Computed values

- Ti2GaN (P63/mmc), r2SCAN structure: DFT (r2SCAN) mean Fermi velocity 4.44 ×10⁵ m/s